- CaAuAs (space group P63mc): PET-OMAD-S (machine-learned potential) shear modulus (Hill average) 31.66 GPa, Young's modulus (Hill average) 80.18 GPa, elastic constant C11 141.8 GPa, elastic constant C12 67.91 GPa, elastic constant C13 22.62 GPa, elastic constant C33 64.83 GPa